compound  case  theory  remark  result
tetragonal W₂N of β-Mo₂N type, bare (001) surface  ordered monolayer of the thiol C10H5F17S (R-SH → RS* + ½ H2, R = 1H,1H,2H,2H-perfluorodecyl), coverage 2.18 molecules nm⁻², 2 per surface cell  BEEF-vdW on rev-vdW-DF2 geometries  not checked against measurements  work function of the uncoated surface 4.18 eV
amorphous 2:3:1 indium-gallium-zinc oxide  O atom (neighbours Zn at 1.92 Å (which has 4 O), Ga at 1.95 Å (4 O), In at 2.19 Å (5 O), In at 2.46 Å (6 O); 2.85 Å from the defect) at an O vacancy (charge 0; the missing O was bonded to 1 In and 2 Ga; nearest metals Ga at 1.6 Å, In at 1.7 Å, Ga at 2.2 Å, Zn at 2.9 Å and In at 3.1 Å), 1 eV smearing, energy calibration from the experimental ZnO peak position  r²SCAN with half a core hole  such values missed their lab check; a learned potential made the glass  onset of the O K-edge absorption (where the cross-section reaches 0.25 Mb) 531.92 eV; centroid of the O K-edge absorption (over 528 to 548 eV) 538.23 eV; peak energy of the O K-edge absorption (1st of 3 peaks) 533.3 eV; peak energy of the O K-edge absorption (2nd of 3 peaks) 536.2 eV; peak energy of the O K-edge absorption (3rd of 3 peaks) 538.7 eV